GaHI (#71) / PBEsol+SOC (remark: doubtful: it includes the strain energy of another functional's geometry) / heat of formation -0.25 eV atom⁻¹